At the r2SCAN meta-GGA level, Mg2PbSSe2 in Cmc2_1 shows an electron effective mass of 0.95 m_0.
At the DFT-LDA level, O2PbZn in P4mm (under uniaxial strain of -3% in the [100] direction) shows an electron effective mass of 0.52 m_0.
At the revPBE level, C2SiZr in P6_3mc shows an electron effective mass of 0.66 m_0.
At the PBEsol+D3(BJ) level, calcium sulfate in F-43m (under uniaxial strain of +1% in the [111] direction) shows an electron effective mass of 0.52 m_0.
At the DFT (PBEsol) level, MgCdAl4O8 in F-43m shows an electron effective mass of 0.34 m_0.
At the DFT-LDA level, Ge3O8Si in Immm (under uniaxial strain of -2.4% in the [100] direction) shows an electron effective mass of 0.33 m_0.
At the DFT (PBE) level, BiCl12Cs4Ta in R-3m (-0.5% (0001) biaxial strain) (remark: doubtful: the result may have an error that comes from the set-up or the analysis) shows an electron effective mass of 4.89 m_0.
At the rev-vdW-DF2 level, AlB3N3P in P-6m2 shows an electron effective mass of 0.32 m_0.
At the GLLB-SC level, a sheet of Ba2GeSnTe4 shows an electron effective mass of 0.31 m_0.
At the DFT (PBE) level, Pb5STe4 in I4/mmm (at 1 GPa) shows an electron effective mass of 0.18 m_0.
At the r2SCAN+rVV10 level, Cu2Nb4O11 in C2/m (remark: doubtful) shows an electron effective mass of 1.55 m_0.
At the AM05 level, a sheet of GaGe2S5Sb (remark: doubtful) shows an electron effective mass of 0.90 m_0.